Relaxed structures from a DFT study of the aqueous equilibrium [Pt(OH)4(H2O)2] + C2H5NO2 ⇌ [Pt(C2H4NO2)(OH)3(H2O)] + 2 H2O; ligand, in any protonation state: glycinate

They can include metastable forms and fragments. Learned potentials proposed many of the starting structures.

A dissolved species (2 C, 9 H, 1 N, 6 O and 1 Pt atoms, singlet), relaxed in B3LYP-D4 in a continuum of water:
19
pbc="F F F"
Pt 0.135 -0.042 0.748
N -0.154 -0.862 -1.136
C -0.823 0.135 -2.01
C -0.656 1.56 -1.492
O -0.264 1.699 -0.256
O -0.922 2.52 -2.212
H 0.756 -1.131 -1.525
H -0.714 -1.718 -1.071
H -0.444 0.068 -3.037
H -1.903 -0.075 -2.027
O 0.529 -1.774 1.624
O 2.181 0.218 0.309
O -1.78 -0.249 1.124
O 0.434 0.847 2.509
H 0.687 -1.549 2.557
H 2.532 1.033 0.714
H 2.702 -0.514 0.69
H -1.852 -1.104 1.581
H -0.446 0.94 2.91

A dissolved species (2 C, 9 H, 1 N, 6 O and 1 Pt atoms, singlet), relaxed in B3LYP-D4 in a continuum of water:
19
pbc="F F F"
Pt 0.71 0.022 -0.271
N -0.985 -0.938 0.445
C -2.145 -0.019 0.331
C -1.714 1.444 0.268
O -0.465 1.68 -0.02
O -2.532 2.343 0.446
H -0.83 -1.203 1.424
H -1.156 -1.805 -0.073
H -2.679 -0.235 -0.606
H -2.843 -0.164 1.166
O 0.025 -0.247 -2.089
O 2.242 1.091 -0.965
O 1.834 -1.604 -0.431
O 1.397 0.275 1.709
H 0.641 0.244 -2.658
H 2.952 0.448 -1.125
H 1.63 -1.976 -1.305
H 1.923 1.093 1.784
H 1.997 -0.448 1.97

A dissolved species (2 C, 9 H, 1 N, 6 O and 1 Pt atoms, singlet), relaxed in B3LYP-D4 in a continuum of water:
19
pbc="F F F"
Pt 0.31 -0.523 0.366
N -0.458 0.173 -1.349
C -1.063 1.515 -1.13
C -0.474 2.2 0.098
O 0.172 1.437 0.935
O -0.645 3.4 0.29
H -1.149 -0.487 -1.724
H 0.316 0.225 -2.024
H -0.924 2.141 -2.02
H -2.14 1.389 -0.95
O -1.531 -0.832 1.123
O 1.127 -1.118 2.196
O 2.16 -0.242 -0.379
O 0.38 -2.415 -0.229
H 0.407 -1.405 2.791
H 1.191 -2.5 -0.756
H 2.414 0.67 -0.168
H -1.792 -1.727 0.853
H 1.699 -1.9 2.078

A dissolved species with 12 outer waters (2 C, 33 H, 1 N, 18 O and 1 Pt atoms, singlet), relaxed in B3LYP-D4 in a continuum of water:
55
pbc="F F F"
Pt -0.401 0.54 0.526
N -0.226 -0.35 -1.32
C -0.497 0.655 -2.377
C -1.127 1.924 -1.826
O -1.294 2.006 -0.544
O -1.445 2.857 -2.573
H 0.733 -0.724 -1.43
H -0.871 -1.157 -1.424
H 0.444 0.941 -2.868
H -1.164 0.237 -3.144
O 0.469 -0.965 1.522
O 1.381 1.493 0.095
O -2.205 -0.212 0.849
O -0.54 1.581 2.255
H 0.932 -0.586 2.29
H 1.374 2.394 0.538
H 2.252 0.992 0.288
H -2.117 -1.046 1.351
H -1.436 1.432 2.599
O -1.948 -2.569 -1.98
H -2.737 -2.038 -1.725
H -1.786 -3.198 -1.242
O 1.474 -3.194 0.354
H 0.651 -3.692 0.162
H 1.151 -2.377 0.812
O -1.501 -2.617 2.237
H -0.682 -2.059 2.131
H -1.59 -2.804 3.183
O 1.416 0.718 3.852
H 1.02 0.351 4.657
H 0.652 1.095 3.329
O 3.633 -0.667 2.942
H 2.846 -0.19 3.297
H 3.426 -1.607 3.056
O 3.57 0.189 0.342
H 3.327 -0.524 -0.293
H 3.618 -0.225 1.239
O 2.458 -1.541 -1.501
H 2.143 -2.298 -0.937
H 2.863 -1.935 -2.287
O -1.15 -4.245 0.097
H -1.424 -5.168 0.202
H -1.368 -3.795 0.95
O -0.587 5.04 -0.794
H -0.922 4.399 -1.453
H -0.059 5.671 -1.307
O -3.79 -0.642 -1.252
H -3.229 -0.443 -0.451
H -4.672 -0.839 -0.904
O 0.83 3.784 1.289
H 0.173 3.234 1.773
H 0.32 4.235 0.577
O -1.082 2.647 -5.331
H -1.183 2.709 -4.355
H -0.126 2.581 -5.473
